{"formula": "alpha-quartz SiO2", "sg": "P3221", "case": "Al on Si's site next to a vacancy of O, charge 0, spin 1/2, about C1 symmetry, nucleus: O with 1 Si at 1.60 Å and 1 Al at 1.69 Å, 3.93 Å from the atom with the most spin", "xc": "r2SCAN on HSE06 geometries", "remark": "this charge is never the stable one; in a test radical the isotropic part was over 25% off the all-electron value", "isotropic ¹⁷O hyperfine coupling a [MHz]": -16.1, "axial ¹⁷O hyperfine coupling b (A∥ = a + 2b) [MHz]": -2.63}
{"formula": "baddeleyite-type HfO2", "case": "Mg_Hf defect, charge -1, spin 1/2, about C1 symmetry, nucleus: O with 3 Hf at 2.04 to 2.18 Å, 2.71 Å from the atom with the most spin", "xc": "HSE06 hybrid DFT", "remark": "this charge is never the stable one", "isotropic ¹⁷O hyperfine coupling a [MHz]": -10.4, "axial ¹⁷O hyperfine coupling b (A∥ = a + 2b) [MHz]": -8.09, "net spin on the atom (in its Voronoi cell) [electrons]": 0.045, "net s spin on the atom (in its PAW sphere) [electrons]": 0.002, "net p spin on the atom (in its PAW sphere) [electrons]": 0.041}